Calculated properties

- Ca2SbCl(11-20) surface (space group P3m1), film thickness 9.2 Å: HSE06@PBE calculated band gap 1.90 eV
- CdHgZn3S5(11-20) surface (space group R3m), film thickness 5.9 Å: HSE06 calculated band gap 2.82 eV
- Ge3Sn3N8 (space group P-6): PBE calculated band gap 0.55 eV
- Fe4Co, (100) film, about 11 Å thick ({211} on the underlying cubic axes), with Ru for the outermost Fe: PBE calculated band gap 0.00 eV